First-principles data

Crystal; Case; Theory; Remark; Result
4-layer stack of BN in Ab Bc Ab Bc stacking; registry given bottom first, anions in caps, symmetric dual-gate FET doping, electronic T = 300 K, frozen ions; rev-vdW-DF2 with spin-orbit coupling; "not checked against measurements; rough if the carriers fill a light pocket"; "Fermi level minus the valence band maximum with 3×10¹³ holes per cm² -1 meV; Fermi level minus the valence band maximum with 1×10¹³ holes per cm² 34 meV; Fermi level minus the valence band maximum with 0.3×10¹³ holes per cm² 64 meV"
a parallel bilayer of WS2 in AbA BcB stacking; sites lettered from the bottom, anions in capitals, doped by two symmetric gates, carriers at 300 K, atoms held fixed; rev-vdW-DF2; "not checked against measurements; rough if the carriers fill a light pocket"; "Fermi level minus the valence band maximum with 3×10¹³ holes per cm² -72 meV; Fermi level minus the valence band maximum with 1×10¹³ holes per cm² -11 meV; Fermi level minus the valence band maximum with 0.3×10¹³ holes per cm² 30 meV; Fermi level minus the conduction band minimum with 0.3×10¹³ electrons per cm² -82 meV; Fermi level minus the conduction band minimum with 1×10¹³ electrons per cm² -49 meV; Fermi level minus the conduction band minimum with 3×10¹³ electrons per cm² -14 meV"